Ga2SbBi (110) in I-42d, 8.9 Å thick film | GGA-PBEsol | calculated E_g: 0.26 eV
TaSe2, Nb substituting for Ta in a sheet, 1 in 12 | MACE-MPA-0 (machine-learned potential) | substitutional energy: -0.26 eV
boron nitride in P-6m2, two-dimensional crystal, 1-layer | vdW-DF-cx | cleaving energy: 0.55 J/m²
In2Te2S (010) in Cm, 6.4 Å thick film | GGA-PBE | mean nearest-neighbour distance: 2.588 angstrom | slab thickness between the outermost nuclei: 7.327 angstrom | shortest nearest-neighbor distance: 2.393 angstrom
CoMoSi (110) in F-43m, 9.7 Å thick film | optB86b-vdW (remark: doubtful: it includes the strain energy of another functional's geometry) | surface energy per unit area: 2.13 J/m²
AlGaInSb3 (11-20) in P3m1, 6.7 Å thick film | PET-OMAD-S+D3(BJ) (machine-learned potential) | surface energy per unit area: 0.74 J/m²
α2-trititanium aluminide (0001), 4.6 Å thick film | GGA-PBEsol | mean nearest-neighbour distance: 2.635 angstrom | slab thickness between the outermost nuclei: 2.550 angstrom | shortest nearest-neighbor distance: 2.600 angstrom
normal spinel zinc orthostannate, N_O, 12.5% N substitution | RPBE+D3 | M_tot per cell: 1 μ_B | highest spin magnetic moment among all atomic sites: 0.398 μ_B
TaVO4 (100) in Cmmm, 9.9 Å thick film | DFT-LDA | net magnetic moment μ: 0.29 Bohr magnetons per atom
CoAuSi2 in Pmn21, neutral Au vacancy, 32-atom cell | GGA-PBEsol | DOS within ~0.4 eV of E_F: 0.369 states/eV per atom
GaScMgO4 in R3m, Au_Mg, substituted fraction x = 1/4 | GGA-PBEsol | M_tot per cell: 0.978 μ_B | highest spin magnetic moment among all atomic sites: 0.428 μ_B
aluminum nitride in F-43m, neutral Vac_Al, 54 atoms per supercell | GGA-PBE | M_tot per cell: 3 μ_B